Calculated properties

SCAN+rVV10 predicts that the hexagonal ordered Na0.5Li0.5O(11-20) surface [P63/mmc] (8.2 Å film) (remark: doubtful: it includes the strain energy of another functional's geometry) has a surface energy of 1.0 J m-2.